{"formula": "the gas-phase reaction SbH2(nPr) → SbH3 + propene", "xc": "ωB97M-V//PBE0-D3(BJ)", "remark": "not checked against measurements", "one-step activation enthalpy at 298 K [kJ mol⁻¹]": 254.0, "activation Gibbs energy ΔG‡ at 298 K and 1 bar for a single step [kJ mol⁻¹]": 253, "activation Gibbs energy ΔG‡ at 500 K and 1 bar for a single step [kJ mol⁻¹]": 252, "activation Gibbs energy ΔG‡ at 700 K and 1 bar for a single step [kJ mol⁻¹]": 250}